DFT results

alpha-Si3N4 [P31c], Hf on Si's site, on the 6c site with 4 N neighbours at a mean 1.74 Å, with the pure elements as reservoirs
functional: r2SCAN with HSE06 band edges
remark: not converged with the cell's size; not checked against measurements
E<sub>form</sub> (E<sub>F</sub> at midgap): 0.25 eV
favored charge state for the Fermi level at the gap center: 0.00 e

gas-phase reaction Ti(NMe2)3(OH) → Ti(NMe2)3 + OH
functional: a collision-limit estimate on ωB97M-V//PBE0-D3(BJ)
remark: not checked against measurements
common logarithm of an upper bound on the high-pressure-limit rate constant in s⁻¹ at 200 °C: -34.8
common logarithm of an upper bound on the high-pressure-limit rate constant in s⁻¹ at 300 °C: -25.8
common logarithm of an upper bound on the high-pressure-limit rate constant in s⁻¹ at 400 °C: -19.4

SiCl adlayer on Si-terminated MnP-type RhSi(011) (b < a < c), slab cell with a surface area of 1.58 nm²
functional: rev-vdW-DF2
remark: not checked against measurements; at best metastable in rev-vdW-DF2
integral formation energy per adsorbate at 11.4 nm⁻² coverage, vs. SiH<sub>4</sub>(g), HCl(g) and H<sub>2</sub>(g): -1.13 eV

Σ11 (113)[1-10] symmetric tilt grain boundary in diamond-cubic Si
functional: DFT (PBEsol)
remark: not checked against measurements
grain boundary energy: 0.368 J m-2

InGaZnO4 [P2/m], N on O's site next to a vacancy of O, Ga and Zn ordered in rows, charge 0, spin 1/2, on the O site with 2 Ga and 2 Zn at a mean 1.99 Å and the O site with 2 Ga and 2 Zn at a mean 2.03 Å, about C1 symmetry, nucleus: In with 6 O at 2.15 to 2.23 Å, 3.64 Å from the atom with the most spin
functional: DD-PBE0 on HSE06 geometries
remark: this charge is never the stable one; the isotropic part lacks core polarization
¹¹⁵In isotropic hyperfine constant: 77.7 MHz
anisotropic ¹¹⁵In hyperfine interaction constant b (A∥ = a + 2b): 2.13 MHz

PtSi [Pnma], randomly located silicon vacancy defects (V_Si), 6% of Si sites, equivalent to 3.0 per 100 total lattice sites, no thermal vibrations, isotropic average
functional: LDA + Kubo-Greenwood on PBEsol geometries
remark: not checked against measurements; the perfect host distorts too; part may come from the host's own distortion
residual electrical resistivity: 41.8 μΩ-cm
specific residual resistivity of the defects ρ<sub>0</sub>/c: 14 μΩ cm per % of sites

clean α-Al<sub>2</sub>O<sub>3</sub>(0001), reaction Al* + 3 HCl(g) + 2 pyridine(g) → Al vacancy holding 3 H + AlCl3(py)2(g) (py = pyridine) at a top Al atom (originally bonded to 3 O), 1.37 nm² slab cell
functional: HSE06-D3(BJ)//r2SCAN+rVV10
remark: not checked against measurements
energy of the overall reaction per atom removed: -3.72 eV

two-atom system of uncharged Pd and Ta in free space, lowest state found, a positive value means Ta is the positive end of the dipole
functional: scalar-relativistic r2SCAN
dipole at 1.5 Å internuclear separation: 1.22 D
dipole at 1.6 Å internuclear separation: 1.39 D
dipole at 1.8 Å internuclear separation: 1.76 D
dipole at 2 Å internuclear separation: 1.87 D
dipole at 2.2 Å internuclear separation: 1.61 D